Calculated properties

HCOOH adsorbed on unsupported graphene, associative (non-dissociative) adsorption at 0.77 nm⁻²
functional: RPBE-D3//r²SCAN+rVV10
adsorption energy (negative if bound): -0.23 eV

MeCHO adsorbed on Si0.5Ge0.5(100)-(2×1), with one H on each dimer atom, coverage 0.82 per nm², intact
functional: rev-vdW-DF2//r²SCAN+rVV10
remark: not checked against measurements; one random arrangement of the alloy; at best metastable, as a reacted form is lower in r2SCAN+rVV10
adsorption energy (negative if bound): -0.28 eV